r²SCAN+U run on thallium molybdenum purple bronze (TlMo6O17) finished: electrons per atom (filled shells, Tl 6s) = 1.9, band centre from the Fermi level (filled shells, Tl 6s) = -4.22 eV, electrons per atom (filled shells, Tl 6p) = 0.4, band centre from the Fermi level (filled shells, Tl 6p) = -5.02 eV, electrons per atom (filled shells, Mo 4d) = 3.5, band centre from the Fermi level (filled shells, Mo 4d) = -5.90 eV
DFT (r2SCAN) run on La6RuZn2 (Amm2) finished: electrons per atom (filled shells, La 5d) = 2.4, band centre from the Fermi level (filled shells, La 5d) = -1.26 eV, electrons per atom (filled shells, La 4f) = 0.1, band centre from the Fermi level (filled shells, La 4f) = -1.14 eV, electrons per atom (filled shells, Ru 4d) = 7.3, band centre from the Fermi level (filled shells, Ru 4d) = -2.12 eV
DFT (r2SCAN) run on Sr2Pd4GaGe3 (P-4m2) finished: electrons per atom (filled shells, Pd 4d) = 9.3, band centre from the Fermi level (filled shells, Pd 4d) = -3.50 eV, electrons per atom (filled shells, Ga 4s) = 1.3, band centre from the Fermi level (filled shells, Ga 4s) = -6.26 eV, electrons per atom (filled shells, Ga 4p) = 2.2, band centre from the Fermi level (filled shells, Ga 4p) = -2.85 eV
DFT (r2SCAN) run on Ca2Bi2O2S3 (C2/m) finished: electrons per atom (filled shells, S 3p) = 4.9, band centre from the valence band top (filled shells, S 3p) = -2.19 eV
DFT (r2SCAN) run on Ac3AuO6 (P2/m) finished: electrons per atom (filled shells, O 2p) = 4.7, band centre from the valence band top (filled shells, O 2p) = -1.72 eV
DFT (r2SCAN) run on Sc5MgIn6 (Immm) finished: electrons per atom (filled shells, Sc 3d) = 1.9, band centre from the Fermi level (filled shells, Sc 3d) = -1.46 eV, electrons per atom (filled shells, In 5s) = 1.2, band centre from the Fermi level (filled shells, In 5s) = -5.89 eV, electrons per atom (filled shells, In 5p) = 2.5, band centre from the Fermi level (filled shells, In 5p) = -2.64 eV
DFT (r2SCAN) run on MnFeSn4 (I422) finished: electrons per atom (filled shells, Sn 5p) = 2.6, band centre from the Fermi level (filled shells, Sn 5p) = -3.58 eV
DFT (r2SCAN) run on Hf4AuZn3 (Pmm2) finished: electrons per atom (filled shells, Hf 5d) = 3.3, band centre from the Fermi level (filled shells, Hf 5d) = -1.82 eV, electrons per atom (filled shells, Au 5d) = 9.5, band centre from the Fermi level (filled shells, Au 5d) = -5.56 eV, electrons per atom (filled shells, Zn 3d) = 9.9, band centre from the Fermi level (filled shells, Zn 3d) = -7.37 eV
DFT (r2SCAN) run on Ce3(BO3)S3 (P-1) finished: electrons per atom (filled shells, O 2p) = 4.8, band centre from the valence band top (filled shells, O 2p) = -5.68 eV, electrons per atom (filled shells, S 3p) = 4.6, band centre from the valence band top (filled shells, S 3p) = -3.17 eV
r²SCAN+rVV10 run on NiVSe4 (P2/m) finished: electrons per atom (filled shells, Ni 3d) = 8.6, band centre from the Fermi level (filled shells, Ni 3d) = -2.78 eV, electrons per atom (filled shells, V 3d) = 3.7, band centre from the Fermi level (filled shells, V 3d) = -2.11 eV, electrons per atom (filled shells, Se 4p) = 4.4, band centre from the Fermi level (filled shells, Se 4p) = -3.12 eV
r²SCAN+rVV10 run on C8H10K2N2Zn (C2/c) finished: electrons per atom (filled shells, N 2p) = 4.4, band centre from the valence band top (filled shells, N 2p) = -3.91 eV, electrons per atom (filled shells, H 1s) = 0.5, band centre from the valence band top (filled shells, H 1s) = -6.39 eV
DFT (r2SCAN) run on Sr4AuZn (P4/mmm) finished: electrons per atom (filled shells, Au 5d) = 9.9, band centre from the Fermi level (filled shells, Au 5d) = -4.53 eV, electrons per atom (filled shells, Zn 3d) = 10, band centre from the Fermi level (filled shells, Zn 3d) = -7.10 eV
r²SCAN+U run on Cu2GaAlO2(AsO4)2 (P21) finished: electrons per atom (filled shells, Al 3p) = 0.7, band centre from the valence band top (filled shells, Al 3p) = -3.52 eV, electrons per atom (filled shells, As 4s) = 0.5, band centre from the valence band top (filled shells, As 4s) = -8.82 eV, electrons per atom (filled shells, As 4p) = 1.2, band centre from the valence band top (filled shells, As 4p) = -4.92 eV
DFT (r2SCAN) run on CaLaPd5P2 (P4/mmm) finished: electrons per atom (filled shells, P 3p) = 3.6, band centre from the Fermi level (filled shells, P 3p) = -4.62 eV
DFT (r2SCAN) run on YZrCu4 (Pmmm) finished: electrons per atom (filled shells, Y 4d) = 2.4, band centre from the Fermi level (filled shells, Y 4d) = -2.37 eV, electrons per atom (filled shells, Zr 4d) = 3.2, band centre from the Fermi level (filled shells, Zr 4d) = -2.12 eV, electrons per atom (filled shells, Cu 3d) = 9.7, band centre from the Fermi level (filled shells, Cu 3d) = -3.26 eV
r²SCAN+rVV10 run on CaMg3Br8 (R-3m) finished: electrons per atom (filled shells, Br 4p) = 5.7, band centre from the valence band top (filled shells, Br 4p) = -1.45 eV
DFT (r2SCAN) run on La3Ga4Ge2 (C2/m) finished: electrons per atom (filled shells, Ga 4p) = 2.1, band centre from the Fermi level (filled shells, Ga 4p) = -2.82 eV, electrons per atom (filled shells, Ge 4s) = 1.2, band centre from the Fermi level (filled shells, Ge 4s) = -9.02 eV, electrons per atom (filled shells, Ge 4p) = 2.8, band centre from the Fermi level (filled shells, Ge 4p) = -2.96 eV
r²SCAN+U run on ZnFeSnF6 (C2) finished: electrons per atom (filled shells, Sn 5p) = 0.7, band centre from the valence band top (filled shells, Sn 5p) = -5.61 eV, electrons per atom (filled shells, F 2p) = 5.7, band centre from the valence band top (filled shells, F 2p) = -5.24 eV
DFT (r2SCAN) run on La2ZnIn3 (Pmm2) finished: electrons per atom (filled shells, In 5s) = 1.1, band centre from the Fermi level (filled shells, In 5s) = -5.87 eV, electrons per atom (filled shells, In 5p) = 2.2, band centre from the Fermi level (filled shells, In 5p) = -2.14 eV
DFT (r2SCAN) run on Ti3MnGa2C2 (P3m1) finished: electrons per atom (filled shells, Ga 4p) = 2.3, band centre from the Fermi level (filled shells, Ga 4p) = -2.81 eV, electrons per atom (filled shells, C 2p) = 3.4, band centre from the Fermi level (filled shells, C 2p) = -3.94 eV
r²SCAN+rVV10 run on Sb2Se (P1) finished: electrons per atom (filled shells, Sb 5s) = 1.8, band centre from the valence band top (filled shells, Sb 5s) = -8.67 eV, electrons per atom (filled shells, Sb 5p) = 3.0, band centre from the valence band top (filled shells, Sb 5p) = -2.92 eV, electrons per atom (filled shells, Se 4p) = 4.4, band centre from the valence band top (filled shells, Se 4p) = -2.70 eV
r²SCAN+rVV10 run on chalcopyrite-type ZnSnSb2 finished: electrons per atom (filled shells, Zn 3d) = 10, band centre from the valence band top (filled shells, Zn 3d) = -7.39 eV, electrons per atom (filled shells, Sn 5s) = 1.4, band centre from the valence band top (filled shells, Sn 5s) = -8.13 eV, electrons per atom (filled shells, Sn 5p) = 2.4, electrons per atom (filled shells, Sb 5s) = 1.7
DFT (r2SCAN) run on YScTi2Ge2 (P4mm) finished: electrons per atom (filled shells, Ge 4s) = 1.4, band centre from the Fermi level (filled shells, Ge 4s) = -8.69 eV, electrons per atom (filled shells, Ge 4p) = 3.4, band centre from the Fermi level (filled shells, Ge 4p) = -2.48 eV
DFT (r2SCAN) run on LaNiAgSn2 (P4/nmm) finished: electrons per atom (filled shells, La 5d) = 2.2, band centre from the Fermi level (filled shells, La 5d) = -2.25 eV, electrons per atom (filled shells, La 4f) = 0.2, band centre from the Fermi level (filled shells, La 4f) = -1.52 eV, electrons per atom (filled shells, Ni 3d) = 8.9, band centre from the Fermi level (filled shells, Ni 3d) = -1.93 eV